Computed values

| Formula | System | Method | Remark | Result |
|---|---|---|---|---|
| a-Al2O3 surface, F surface density 7.2 nm⁻² | reaction Al* + 3 F* + 3 SiCl4(g) → Al vacancy + AlCl3(g) + 3 SiFCl3(g) at a top Al atom (originally bonded to 2 O and 2 F), periodic surface cell, 1.11 nm² in area | r²SCAN+rVV10 | this method missed its lab check on which materials etch; one patch of a glass that a learned potential made; the surface is metastable, as it has a lower form | overall reaction energy per atom removed 2.36 eV |
| 6L-WSe2 in the AbA–BcB–CaC–AbA–BcB–CaC stacking configuration | stacking listed bottom to top, anions in uppercase | r²SCAN+rVV10 | not checked against measurements | interlayer binding energy (per interface) 21.93 meV/Å² |
| amorphous Ga-Zn oxide (Ga:Zn = 1:2) | O atom (bonded to 4 Zn; 3.19 Å from the defect) at an O vacancy (charge 0; the missing O was bonded to 4 Zn; nearest metals Zn at 1.5 Å, Zn at 1.5 Å, Zn at 1.8 Å, Ga at 2.9 Å and Zn at 3.0 Å) | r²SCAN | such values missed their lab check; a learned potential made the glass | quadrupole coupling C_Q of ¹⁷O -1.90 MHz; field-gradient asymmetry η 0.56 |
| single In atom on freestanding pristine monolayer GaS | at the site where it adsorbs | r²SCAN+rVV10 | - | Bader charge of In 0.62 e; Hirshfeld moment of In 0.17 μB; net spin moment 1 μB; shortest In-S distance 2.96 Å |